Computed values

According to DFT-r2SCAN, MoPd₄Ta (Pmmm) has a C44 of 136 GPa, a C55 of 60.3 GPa and a C66 of 130 GPa.

At the DFT-r2SCAN level, CaYAgAl (F-43m) shows an electronic DOS at the Fermi energy of 0.58 per eV per atom.